Simulation summary

Compound, Symmetry, Case, Theory, Remark, Result
"SiO2(101) (α-cristobalite, 4.9 single silanols/nm²)", -, "band of the bend of OH bonded to Mg and Si (one mode per cell) at the reacting site after the step O-SiMe3* + MgCp2 → O-Mg(C5H5)* + Si(C5H5)Me3 (earlier: SiMe3(NMe2) binds at O-H and loses NMe2 as HNMe2), 1.6 nm² surface cell", DFT (PBEsol), such values missed their lab check in r2SCAN+rVV10; the product may have lower forms, harm. freq. 949 1/cm
pristine Rh(111) slab, -, "band of the N-H stretch of NH bonded to N and two Rh (one mode per cell) at the reacting site after the step N2H4 → NHNH2* + H* (N2H4 dissociates at a bond to H), 1.0 nm² surface cell", DFT (PBEsol), such values missed their lab check in r2SCAN+rVV10; the product may have lower forms, harm. freq. 3330 1/cm
cubic Y2O3, Ia-3, "Ge on Y's site next to Si on Y's site, charge +2, C1 symmetry, local vibrational mode: the 2nd highest of 4 found about its light atoms", HSE06 at r2SCAN's lattice, "its lab check passed, but had no case like this", harm. freq. 783 1/cm
MgO, -, "Ga-B pair (Ga_Mg–B_Mg), charge +2, Cs symmetry, local vibrational mode: the 4th highest of 4", DFT (r2SCAN), "its lab check passed, but had no case like this", harm. freq. 757 1/cm; ω_harm (defect B: ¹¹B → ¹⁰B) 778 1/cm
rutile SnO2, -, "N-In pair (N_O–In_Sn), charge +4, C1 symmetry, local vibrational mode: the 3rd highest of 4", DFT (r2SCAN), "its lab check passed, but had no case like this; may lie within the host's longitudinal optical band", harm. freq. 815 1/cm; harmonic LVM frequency (defect nitrogen as ¹⁵N instead of ¹⁴N) 811 1/cm
Ge, -, "N-C pair (N_Ge–C_Ge), at the measured lattice, charge -1, C3v symmetry, local vibrational mode: the highest of 3, 2-fold degenerate", RPBE, the cell may be too small, harmonic wavenumber for a supercell of 64 lattice sites with single-k-point sampling 692 1/cm
amorphous InGaZnO4 surface model (OH coverage = 6.9 nm⁻²), -, "gain peak (mostly the O-H stretch of hydrogen-bonded OH bonded to two Zn) in the infrared difference spectrum (after less before, reacting groups only, field normal to the surface, 20 cm-1 line width) of the step O-SiH2(NEt2)* + H2O → O-SiH2(OH)* + HNEt2 (earlier: SiH2(NEt2)2 binds at O-H and loses NEt2 as HNEt2), 1.2 nm² surface cell", r2SCAN+rVV10, "such values missed their lab check in r2SCAN+rVV10; one small patch, and a learned potential made the glass; the product may have lower forms", harm. freq. 3653 1/cm
"HfO2(-111) (monoclinic, clean surface)", -, "band of the rock of CH3 bonded to N (the highest in wavenumber of 3 such; 2 modes per cell) at the reacting site after the step SiMe2(NMe2)2 → SiMe2(NMe2)* + NMe2*, 1.3 nm² surface cell", DFT (PBEsol), such values missed their lab check in r2SCAN+rVV10; the product may have lower forms, intensity-weighted band center in the harmonic approximation 1208 1/cm
bare Ir(111), -, "band of the symmetric C-H stretch of CH3 bonded to Pt (2 modes per cell) at the reacting site after the step Pt(MeCp)Me3 → Pt(MeCp)Me2* + Me*, 1.0 nm² cell", DFT (PBEsol), "such values missed their lab check in r2SCAN+rVV10; other bonds also changed, which the equation doesn't show; the product may have lower forms", intensity-weighted band center in the harmonic approximation 2928 1/cm
GaAs, -, "Li-Ga pair (Li_i–Ga_As), charge 0, Cs but nearly C3v symmetry, local vibrational mode: the 3rd highest of 4", DFT (r2SCAN), a nearby empty level may soften the modes too much, harm. freq. 360 1/cm; harmonic wavenumber for a supercell of 64 lattice sites with single-k-point sampling 376 1/cm; harmonic mode frequency ω (defect Li as ⁶Li instead of ⁷Li) 385 1/cm
H-terminated Si(100)-(2×1) (one H per dimer atom), -, "band of the symmetric stretch of H bonded to Ru and Si (mixed with the antisymmetric stretch of H bonded to Ru and Si; one mode per cell) at the reacting site after the step Si-H* + Ru(EtCp)(dmpd) → Si-Ru(EtCp)* + Hdmpd (dmpd = 2,4-dimethylpentadienyl), 1.2 nm² surface cell", DFT (PBEsol), the product may have lower forms, harm. freq. 1657 1/cm
InP, -, "P-on-In antisite, charge +1, Td symmetry, local vibrational mode: the highest of 4, mostly of atoms other than the defect's P, 2-fold degenerate, in a phonon gap", RPBE at r2SCAN's lattice, "its lab check passed, but had no case like this; the structure changed as it relaxed; the cell may be too small", harmonic wavenumber for a supercell of 64 lattice sites with single-k-point sampling 282 1/cm
GaN(10-10) slab with a single H adsorbed on every top-layer N and a single NH2 on every top-layer Ga, -, "band of the rock of CH3 bonded to Si (the highest in wavenumber of 3 such; 3 modes per cell) at the reacting site after the step N-H* + SiMe3(NMe2) → N-SiMe3* + HNMe2, 1.0 nm² surface cell", r2SCAN+rVV10, the product may have lower forms, intensity-weighted band center in the harmonic approximation 836 1/cm; harmonic frequency ω of the deuterated analog (D for H) 710 1/cm
monoclinic ZrO2, P21/c, "Ca-C pair (Ca_Zr–C_O), charge +4, at a 3-fold site of O, C1 symmetry, local vibrational mode: the 3rd highest of 4, mostly of atoms other than the defect's C", RPBE at r2SCAN's lattice, "its lab check passed, but had no case like this", harm. freq. 1071 1/cm
4H-SiC, -, "Si-site vanadium paired with a Si-on-C antisite, 4H polytype, charge +3, Cs symmetry, local vibrational mode: the 4th highest of 4, mostly of atoms other than the defect's Si, in a phonon gap", DFT (r2SCAN), "its lab check passed, but had no case like this", harm. freq. 675 1/cm
anatase TiO2, I41/amd, "Y on Ti's site next to interstitial H, charge 0, C1 but nearly Cs symmetry, local vibrational mode: the highest of 2, mainly a stretch of O-H", DFT (r2SCAN), -, harm. freq. 3635 1/cm; wavenumber ν̃ in the harmonic approximation for ²H on the defect's H site 2643 1/cm; harmonic wavenumber after ¹⁶O → ¹⁸O isotopic substitution of one oxygen atom 0.97 Å from the defect's hydrogen 3624 1/cm
bare (0001)-oriented β-Si3N4 surface, -, "band of the rock of CH3 bonded to C (mixed with the rock of CH3 bonded to N; rock of CH2 bonded to C and N; the 2nd highest in wavenumber of 3 such; 3 modes per cell) at the reacting site after the step Hf(NEtMe)4 → Hf(NEtMe)3* + NEtMe*, 1.5 nm² surface cell", r2SCAN+rVV10, such values missed their lab check in r2SCAN+rVV10; the product may have lower forms, intensity-weighted band center in the harmonic approximation 1111 1/cm; harmonic frequency ω of the deuterated analog (D for H) 876 1/cm
hydroxylated (0001) surface of α-Al2O3 at a bridging OH coverage of 15.3 nm⁻², -, "gain peak (mostly the O-H stretch of hydrogen-bonded OH bonded to three Al) in the infrared difference spectrum (after less before, reacting groups only, field normal to the surface, 20 cm-1 line width) of the step O-SiMe3* + AlMe3 → O-AlMe2* + SiMe4 (earlier: SiMe3(NMe2) binds at O-H and loses NMe2 as HNMe2), 1.4 nm² surface cell", r2SCAN+rVV10, such values missed their lab check in r2SCAN+rVV10; the product may have lower forms, harm. freq. 3257 1/cm
cubic BAs, -, "H-Si pair (H_i–Si_B), charge 0, C3v symmetry, local vibrational mode: the 3rd highest of 4, mostly of atoms other than the defect's H, 2-fold degenerate, in a phonon gap", PBEsol at r2SCAN's lattice, "its lab check passed, but had no case like this", harmonic wavenumber for a supercell of 64 lattice sites with single-k-point sampling 500 1/cm
pristine Mo(110) slab, -, "band of the symmetric Mo-Si stretch of SiH bonded to three Mo (one mode per cell) at the reacting site after the step SiH3(NiPr2) → SiH3* + NiPr2*, 1.1 nm² surface cell", rev-vdW-DF2, such values missed their lab check in r2SCAN+rVV10; the product may have lower forms, harm. freq. 356 1/cm
"hydroxylated hexagonal La2O3(0001), with 10.0 OH per nm²", -, "band of the O-H stretch of weakly hydrogen-bonded OH bonded to Hf and two La (one mode per cell) at the reacting site after the step O-H* + O-HfCl3* → (O)2HfCl2* + HCl (earlier: HfCl4 binds at O-H and loses Cl as HCl), 1.2 nm² cell", r2SCAN+rVV10, such values missed their lab check in r2SCAN+rVV10; one of several forms of this termination; the product may have lower forms, harm. freq. 3701 1/cm; harmonic frequency ω of the deuterated analog (D for H) 2694 1/cm